Calculated properties

crystal	symmetry	case	method	remark	result
fluorine-terminated anatase TiO2(101) (5.2 terminal F/nm², 5.2 bridging F/nm²)	-	C atom (bonded to 3 H and C; C-C 1.49 Å) of intact adsorbed acetylacetone (enol), θ = 0.86 nm⁻²	r2SCAN ΔSCF on r2SCAN+rVV10 geometries	not checked against measurements; a bond of the surface opens	C 1s binding energy shift relative to C bonded to 3 H and C in gas-phase Hacac (1.50 Å from its heavy neighbor) 0.68 eV; initial-state part of the C 1s shift (relative to C bonded to 3 H and C in gaseous Hacac, 1.50 Å from its heavy neighbour) 1.88 eV; final-state (screening) part of the C 1s shift (relative to C bonded to 3 H and C in gaseous Hacac, 1.50 Å from its heavy neighbour) -1.20 eV
α-quartz SiO2(0001) with 9.7 F per nm², after adsorbing 0.7 HF per nm²	-	1.44 nm² cell	r2SCAN+rVV10	a rebuilt layer, which a real surface needn't reach	total number of ruptured back bonds in the cell 1
cubic SrTiO3 (Pm-3m) doped with Mo on 12.5% of the Ti sites (2.1×10²¹ cm⁻³)	-	neutral dopants on a regular lattice, r2SCAN cell of the dopant-free crystal, SOC off	LAK on r2SCAN geometries	not checked against measurements; its carriers are neither clearly free nor bound	valence-band shift ΔEv relative to the undoped crystal, aligned at the host cores -0.107 eV; VBM spectral weight 100 %; projection of the VBM state onto Mo 0.0 %; energy of the minority-spin valence band edge relative to the majority-spin edge 0.004 eV
GaN	-	Cd-Ca pair (Cd(Ga)–Ca(Ga)), charge -1, spin 1/2, about Cs symmetry, nucleus: Ga with 4 N at 1.90 to 1.94 Å, 1.9 Å from the atom with the most spin, mean of 2 alike	r2SCAN on HSE06 geometries	-	nuclear quadrupole coupling constant (NQCC) of gallium-69 10.3 MHz; spin density integrated over the atom's Voronoi cell -0.006 electrons
monoclinic HfO2	-	Ta-S pair (Ta(Hf)–S(O)), q = 0, S = 1/2, 3-fold coordinated O site with a mean Hf–O distance of 2.08 Å, approximate C1 symmetry	PBEsol on HSE06 geometries	-	integrated spin density summed over all Hf sites 0.15 electrons; integrated spin density summed over all O sites 0.27 electrons; integrated spin density summed over all S sites 0.04 electrons; integrated spin density summed over all Ta sites 0.54 electrons
amorphous indium zinc oxide with an atomic In:Zn ratio of 2:1	-	O atom (bonded to 2 In and 2 Zn at 1.90 to 2.34 Å), no defects, quench #7	LAK on r2SCAN geometries	such values missed their lab check; a learned potential made the glass	oxygen-17 quadrupolar coupling C_Q -1.69 MHz
HF2⁻-induced splitting of Sn(OH)2F-OSn(OH)3 (SnO2 model cluster) at its Sn–O bond under aqueous conditions	-	3 additional explicit H₂O, etchant at 1 mol L⁻¹, path starting with binding of the new group at the metal center	ωB97M-V/SMD//B3LYP-D4	this method missed its lab check; the metal has fewer neighbors than in many solids, so may react far more easily than its film; the metal may hold too few waters; ωB97M-V's barriers on metals are below measured ones; forms with a further bridge, which can be much lower, were left out	Gibbs free energy barrier at 25 °C (largest rise from the reactants or any preceding minimum) 77.5 kJ/mol; base-10 logarithm of the per-bond Eyring rate in s⁻¹ at 25 °C and an etchant concentration of 1 mol L⁻¹ -0.8
uncovered Cu(111) substrate	-	one impact of a neutral 25 eV Xe atom, θi = 0° from the normal, aim point 0.1 Å off the topmost Cu, impact parameter b = 0.10 Å (top Cu) and 1.36 Å (Cu, 2.1 Å deep), T_slab = 0 K, depth = 0 at the topmost host atom, positive downward	r2SCAN molecular dynamics	one trajectory, not a mean	potential energy gained by the system at time 579.8 fs 5.63 eV
amorphous gallium zinc oxide with an atomic Ga:Zn ratio of 2:1	-	Zn atom (bonded to 4 O and 1 H; to 4 O without the defect; 1.75 Å from the defect) at interstitial H (charge -1; as H on metal; nearest metals Ga at 1.7 Å, Zn at 1.8 Å, Ga at 2.2 Å, Zn at 3.0 Å and Ga at 3.1 Å)	r2SCAN	not checked against measurements; a learned potential made the glass; usually not the lowest form at this charge; without the cell's charged background, about 0.2 eV higher per unit of positive charge; with the core hole its sign may differ	initial-state Zn 1s core-level binding energy shift relative to the Zn average in the defect-free film -0.65 eV; initial-state Zn 1s core-level shift (CLS) from the same atom's binding energy in the pristine structure -0.38 eV
non-crystalline In–Ga–Zn oxide with [In]:[Ga]:[Zn] = 1:4:1	-	O atom (bonded to 3 Ga; 3.82 Å from the defect) (the higher in shift of 2 such) at an O vacancy holding two H (charge 0; as two H on metals; the missing O was bonded to 2 Ga and 1 Zn; nearest metals Ga at 1.8 Å, Ga at 2.4 Å, Zn at 2.6 Å, Ga at 3.0 Å and Ga at 3.6 Å)	r2SCAN	not checked against measurements; a learned potential made the glass; includes a lasting rearrangement of the glass; with the core hole its sign may differ	initial-state O 1s core-level binding energy shift relative to the O average in the defect-free film 0.69 eV; initial-state O 1s core-level shift (CLS) from the same atom's binding energy in the pristine structure 0.09 eV
surface reaction TaI5_ad → TaI4_ad + I_ad on Si-terminated TaSi2(10-12) in the presence of 7.9 coadsorbed Cl per nm²	-	surface cell area 1.53 nm²	harmonic transition-state theory on r2SCAN+rVV10//rev-vdW-DF2	the same calculation in rev-vdW-DF2 missed its lab check on clean surfaces' barriers; the surface itself rearranges; the layer rearranges into a lower form than its reference; an adsorbed state may be short-lived; counts from the reactant's rearranged layer; the top may be too high, as its layer is in a higher form than the reactant's; may include a further rebuilding of the surface; only an estimate, as no saddle converged; may be too fast, as any rise to the separated fragments isn't counted	log10 of the forward rate constant in s⁻¹ at 200 °C 2.7; log10 of the forward rate constant in s⁻¹ at 300 °C 4.4; log10 of the forward rate constant in s⁻¹ at 400 °C 5.6
gaseous AsMe3	-	name: trimethylarsine	binary-encounter-Bethe (BEB) theory on G0W0 levels//ωB97X-D3(BJ)	not checked against measurements	total electron-impact ionization cross section at 70 eV 14.2 Å²; total electron-impact ionization cross section at 100 eV 13.4 Å²; total electron-impact ionization cross section at 200 eV 10.3 Å²; total electron-impact ionization cross section at 500 eV 5.83 Å²; total electron-impact ionization cross section at 1000 eV 3.48 Å²
non-crystalline In–Ga–Zn oxide with [In]:[Ga]:[Zn] = 4:1:1	-	In atom (bonded to 6 O at 2.12 to 2.41 Å), no defects, quench #7	LAK on r2SCAN geometries	such values missed their lab check, which had only other elements; a learned potential made the glass	¹¹⁵In quadrupolar coupling constant C_Q 136 MHz
the reaction CH3OH* → CH3O* + H* on Mo(110) precovered with 3.6 PF3 per nm²	-	1.12 nm² cell	harmonic transition-state theory on RPBE//rev-vdW-DF2	any barrier to entering the layer is left out	decadic logarithm of the reactive sticking coefficient at 300 °C in the absence of blocking by the layer -2.8
Co(0001) surface, no adsorbates or surface termination groups	-	reaction SiH2Cl2 → SiH2Cl* + Cl* (dissociative adsorption), 0.84 nm² surface cell	rev-vdW-DF2//r2SCAN+rVV10	not checked against measurements	reaction energy relative to the separated reactants -2.27 eV
ZrB2	P6/mmm	F trapped at a vacancy of B	r2SCAN	not checked against measurements	log₁₀ cv for 50% F trapping at 100 °C (cv in vacancies per host atom) -45.9; log₁₀ cv for 50% F trapping at 400 °C (cv in vacancies per host atom) -25.7; log₁₀ cv for 50% F trapping at 800 °C (cv in vacancies per host atom) -16.3
reaction Rh(acac)(cod)* → Rh(cyclo[CH2CH2CHCHCH2CHCHCH])(acac)* + H* on Rh(211) precovered with 7.9 O per nm²	-	1.78 nm² cell, acac: acetylacetonate, cod: 1,5-cyclooctadiene	harmonic transition-state theory on optB88-vdW//rev-vdW-DF2	the same calculation in rev-vdW-DF2 missed its lab check on clean surfaces' barriers; the surface itself rearranges; the barrier may be too high, as the path starts above the reactants' lowest state; may be too fast, as any rise to the separated fragments isn't counted	log10 of the forward rate constant in s⁻¹ at 200 °C 1.6; log10 of the forward rate constant in s⁻¹ at 300 °C 3.6; log10 of the forward rate constant in s⁻¹ at 400 °C 5.0
bare β-Si3N4(0001)	-	O atom (in CHO; bonded to C, and to Si of the surface) of reacted HCOOH (split into OH (on Si) and CHO (on N and Si)), coverage 0.67 per nm²	r2SCAN on r2SCAN+rVV10 geometries	the surface is metastable, as it has a lower form; other products may be lower; less sure, as electrons probably drifted into a level that the hole pulls down	final-state partial charge on O from Bader analysis, including the charge of the core hole -0.78 e; core-hole-induced increase in the adsorbate's Bader electron count (overestimates CT) 0.48
aqueous-phase reaction of OH⁻ and N(CH3)4⁺ with the silicon cluster model SiHF2-SiH3 that breaks the Si–Si bond	-	1 M pre-complexed etchant, +3 explicit H2O, associative route	LC-ωPBE-D3(BJ)/SMD//B3LYP-D4	this method missed its lab check; no saddle was found, so a constrained structure stands in for it	ΔG‡(TS1) vs. separated reactants (Si–O formation, 25 °C) 27.8 kJ/mol
Ga2O3 with an amorphous structure	-	Ga atom (bonded to 5 O; 2.94 Å from the defect) at an O vacancy holding one H (charge +1; as H on metal; the missing O was bonded to 3 Ga; nearest metals Ga at 1.9 Å, Ga at 2.2 Å, Ga at 2.6 Å, Ga at 2.7 Å and Ga at 2.9 Å)	LAK on r2SCAN geometries	such values missed their lab check; a learned potential made the glass	NQCC C_Q for Ga-71 17.1 MHz
Si2N2O	#36	Cr on the Si site, charge -1, spin 3/2, about C1 symmetry, nucleus: Si with 1 O at 1.63 Å and 3 N at 1.67 to 1.74 Å, 3.06 Å from the atom with the most spin	HSE06	the isotropic part lacks core polarization	A_iso(²⁹Si) -7.50 MHz; ²⁹Si dipolar hyperfine coupling T (A∥ = a_iso + 2T) -0.79 MHz
cleavage of the Si–N bond of the silicon nitride cluster model SiF3-N(SiH3)2 by H3PO4 in aqueous solution	-	6 additional explicit water molecules, 1 M etchant, associative mechanism	LC-ωPBE-D3(BJ)/SMD//B3LYP-D4	this method missed its lab check; ωB97M-V's Si-N barriers are far below those from measured etch rates	Gibbs free energy barrier at 25 °C (largest rise from the reactants or any preceding minimum) 32.4 kJ/mol; base-10 logarithm of the per-bond Eyring rate in s⁻¹ at 25 °C and an etchant concentration of 1 mol L⁻¹ 7.1
gas-phase ligand-exchange reaction GeH3CH2CH3 + Zn(C2H5)2 → GeH2(CH2CH3)2 + ZnH(C2H5)	-	-	CCSD(T)//ωB97X-D3(BJ)	not checked against measurements	enthalpy change from reactants to products at 298 K -7.6 kJ/mol
In2O3 with an amorphous structure	-	O atom (bonded to 4 In; 3.78 Å from the defect) at interstitial H (charge -1; as a hydroxyl; nearest metals In at 2.5 Å, In at 2.6 Å, In at 2.7 Å, In at 2.9 Å and In at 3.0 Å)	r2SCAN	not checked against measurements; a learned potential made the glass; it may ionize in a larger cell; metals trap two of the electrons, and in HSE06 such forms are almost never as stable as charge +1; without the cell's charged background, about 0.2 eV higher per unit of positive charge; with the core hole its sign may differ	initial-state O 1s core-level binding energy shift relative to the O average in the defect-free film 0.41 eV; initial-state O 1s core-level shift (CLS) from the same atom's binding energy in the pristine structure 0.06 eV